DFT results

With rev-vdW-DF2, we obtain for Ru/Si-terminated CsCl-type RuSi(110) precovered with 14.4 Si per nm², with C6H6 adsorbed (0.97 nm² of surface per periodic cell) (remark: this method missed its lab check on clean surfaces) a ΔE_ads (negative for stable adsorption) of -0.53 eV. Calculations on Mo(N(CH3)2)4 adsorbed on Si-terminated tetragonal MoSi2(112) precovered with 19.4 Mo per nm² (1.65 nm² cell) with RPBE//rev-vdW-DF2 (remark: the same calculation in rev-vdW-DF2 missed its lab check on clean surfaces) yield a ΔE_ads (negative for stable adsorption) of -2.03 eV. With optB88-vdW//rev-vdW-DF2, we obtain for Rh(EtCp)(chd) adsorbed on Rh(100) (chd: 1,3-cyclohexadiene) (remark: the same calculation in rev-vdW-DF2 missed its lab check) a ΔE_ads (negative for stable adsorption) of -1.86 eV and a formation energy w.r.t. Rh(s) + CH4(g) + H2(g) of 11.86 eV. Calculations on CF3 adsorbed on bare monoclinic ZrO2(-111) (coverage 0.75 per nm², intact) with r2SCAN+rVV10 (remark: not checked against measurements; at best metastable, as a reacted form is lower in r2SCAN+rVV10) yield a binding energy to the surface (negative if bound) of -1.57 eV. Calculations on O3* on Ir(111) at an EtCp precoverage of 1.9 nm⁻² (1.61 nm² of surface per periodic cell) with RPBE//rev-vdW-DF2 (remark: the same calculation in rev-vdW-DF2 missed its lab check on clean surfaces; includes a transfer of charge that depends on the cell, and is probably overstated; an adsorbed state may be short-lived; only a state on top of the layer, and a chemisorbed one may have been missed; it may split as it lands) yield a ΔE_ads (negative for stable adsorption) of -0.43 eV. Calculations on Ni(Me-amd)2 adsorbed on Al/Ni-terminated NiAl(110) precovered with 7.3 CH3 per nm² (1.64 nm² cell, Me-amd: N,N'-dimethylacetamidinate) with r2SCAN+rVV10//rev-vdW-DF2 (remark: the same calculation in rev-vdW-DF2 missed its lab check on clean surfaces; the surface itself rearranges; a bond is so stretched that an adsorbate may be little more than its pieces; the layer rearranges into a higher form than its reference, and a lower one may exist) yield a ΔE_ads (negative for stable adsorption) of -1.33 eV and a ΔE_ads relative to the clean surface (positive = weaker adsorption) of 2.12 eV. Calculations on adsorption structure of SiH3 on bare, non-hydroxylated m-HfO2(-111) (adsorbed without dissociation, 0.76/nm²) with ωB97M-V//r2SCAN+rVV10 (remark: not checked against measurements) yield a binding energy to the surface (negative if bound) of -1.60 eV. Calculations on GaMe3/Ru(10-10) (bare surface) (adsorbed without dissociation, 1.09/nm²) with vdW-DF2 (remark: the same calculation in r2SCAN+rVV10 missed its lab check; at best metastable, as a reacted form is lower in r2SCAN+rVV10) yield a binding energy to the surface (negative if bound) of -0.43 eV. With RPBE-D3//r2SCAN+rVV10, we obtain for PH3/4H-SiC(11-20) (bare) (adsorbed without dissociation, 0.93/nm²) (remark: the same calculation in r2SCAN+rVV10 missed its lab check; at best metastable, as a reacted form is lower in r2SCAN+rVV10) a binding energy to the surface (negative if bound) of -1.29 eV. Calculations on HNMe2 adsorbed on hydroxylated α-Al2O3(1-102), with 4.1 terminal OH and 4.1 bridging OH per nm² (adsorbed without dissociation, 0.82/nm²) with HSE06-D3//r2SCAN+rVV10 (remark: not checked against measurements) yield a binding energy to the surface (negative if bound) of -1.62 eV. Calculations on BCl3 adsorbed on fluorinated rutile GeO2(110), with 5.6 terminal F and 5.6 bridging F per nm² (coverage 0.93 per nm², intact) with HSE06-D3//r2SCAN+rVV10 (remark: not checked against measurements; depends on the slab's thickness; at best metastable, as a reacted form is lower in r2SCAN+rVV10) yield a binding energy to the surface (negative if bound) of -0.39 eV. Calculations on CF2 adsorbed on diamond(111), with one H on each top C atom (coverage 1.14 per nm², intact) with rev-vdW-DF2//r2SCAN+rVV10 (remark: not checked against measurements) yield a binding energy to the surface (negative if bound) of -0.13 eV. With RPBE-D3//r2SCAN+rVV10, we obtain for SiMe3(NHSiMe3) adsorbed on bare β-Si3N4(0001) (adsorbed without dissociation, 0.67/nm²) (remark: not checked against measurements; the surface is metastable, as it has a lower form; at best metastable, as a reacted form is lower in r2SCAN+rVV10) a binding energy to the surface (negative if bound) of -1.75 eV. Calculations on N2H4 adsorbed on Cl-precovered Mo(321) with 7.2 Cl atoms per nm² (1.11 nm² of surface per periodic cell) with RPBE//rev-vdW-DF2 (remark: the same calculation in rev-vdW-DF2 missed its lab check on clean surfaces) yield a ΔE_ads (negative for stable adsorption) of -0.79 eV and a ΔE_ads relative to the clean surface (positive = weaker adsorption) of 0.34 eV. With rev-vdW-DF2, we obtain for AlH3(N(CH3)3) adsorbed on the Al/Rh-terminated (110) surface of RhAl, precovered with 3.0 PF3/nm² (1.01 nm² of surface per periodic cell) (remark: this method missed its lab check on clean surfaces) a ΔE_ads (negative for stable adsorption) of -3.03 eV. With r2SCAN+rVV10, we obtain for WCl5 on freestanding 1L-WS2 (adsorbed without dissociation, 0.72/nm²) (remark: not checked against measurements) a binding energy to the surface (negative if bound) of -0.47 eV.